When a neutral Te-on-Cd antisite (site 2 of 4) in Cd4Hg2S3Te3 (space group P1) (supercell size: 24 atoms) is calculated with r2SCAN, the mean outward shift of the defect site's first shell of neighbours is 0.189 Å and the largest shift of a host atom is 0.475 Å.

When a neutral Cu-on-Ru antisite (site 2 of 2) in Al4CuIrRu2 (space group P4/mmm) (supercell size: 32 atoms) is calculated with r2SCAN, the mean outward shift of the defect site's first shell of neighbours is 0.060 Å and the largest shift of a host atom is 0.061 Å.

We ran r2SCAN on a neutral P-site vacancy in Cs2GeP2 (space group Ibam) (supercell size: 30 atoms) and found that its mean outward shift of the defect site's first shell of neighbours is -0.050 Å and its largest shift of a host atom is 0.272 Å.

We ran HSE06 on a neutral Zr-site vacancy in BaN4WZr (space group P2_1/m) (supercell size: 28 atoms) and found that its mean outward shift of the defect site's first shell of neighbours is 0.322 Å and its largest shift of a host atom is 1.142 Å.

When a neutral B-site vacancy in B6Fe3Ni20 (space group Fm-3m) (supercell size: 29 atoms) is calculated with r2SCAN, the mean outward shift of the defect site's first shell of neighbours is -0.019 Å and the largest shift of a host atom is 0.045 Å.

We ran r2SCAN on a neutral Ru-on-Hf antisite (site 2 of 3) in Hf5Ru6Zr (space group Cmmm) (supercell size: 36 atoms) and found that its mean outward shift of the defect site's first shell of neighbours is 0.033 Å and its largest shift of a host atom is 0.141 Å.

We ran r2SCAN on a neutral In-site vacancy (site 1 of 5) in AlAs6In5 (space group C2) (supercell size: 36 atoms) and found that its mean outward shift of the defect site's first shell of neighbours is -0.231 Å and its largest shift of a host atom is 0.240 Å.

When a neutral Zr-on-Hf antisite (site 2 of 3) in C2Hf3Sn2Zr (space group P3m1) (supercell size: 32 atoms) is calculated with r2SCAN, the mean outward shift of the defect site's first shell of neighbours is 0.022 Å and the largest shift of a host atom is 0.023 Å.

We ran r2SCAN on a neutral P-on-Co antisite in lithium cobalt(II) phosphate (space group C2/c) (supercell size: 42 atoms) and found that its mean outward shift of the defect site's first shell of neighbours is 0.022 Å and its largest shift of a host atom is 0.459 Å.

We ran r2SCAN on a neutral Si-site vacancy (10-fold site) in Mo2NiRuSi2 (space group R3m) (supercell size: 24 atoms) and found that its mean outward shift of the defect site's first shell of neighbours is 0.001 Å and its largest shift of a host atom is 0.125 Å.

We ran r2SCAN on a neutral Al-site vacancy in Al6Ba2CuPd (space group R-3m) (supercell size: 40 atoms) and found that its mean outward shift of the defect site's first shell of neighbours is -0.041 Å and its largest shift of a host atom is 0.171 Å.

When a neutral Co-on-Al antisite in Al2Co2Cu (space group I4/mmm) (supercell size: 25 atoms) is calculated with PBEsol, the mean outward shift of the defect site's first shell of neighbours is -0.020 Å and the largest shift of a host atom is 0.076 Å.

When a neutral P-site vacancy (site 2 of 4) in Al4CdP4Se (space group R3m) (supercell size: 40 atoms) is calculated with r2SCAN, the mean outward shift of the defect site's first shell of neighbours is -0.139 Å and the largest shift of a host atom is 0.339 Å.

When a neutral Co-on-Ni antisite (site 3 of 3) in Al6Co2Ni3Ru (space group I4mm) (supercell size: 24 atoms) is calculated with r2SCAN, the mean outward shift of the defect site's first shell of neighbours is -0.019 Å and the largest shift of a host atom is 0.020 Å.

When a neutral As-site vacancy (next to 3 Al and 1 Ga) in AlAs4GaIn2 (space group R3m) (supercell size: 32 atoms) is calculated with r2SCAN, the mean outward shift of the defect site's first shell of neighbours is -0.090 Å and the largest shift of a host atom is 0.676 Å.

When a neutral Be-on-Li antisite in AsBeLi (space group P6_3mc) (supercell size: 72 atoms) is calculated with r2SCAN, the mean outward shift of the defect site's first shell of neighbours is -0.043 Å and the largest shift of a host atom is 0.292 Å.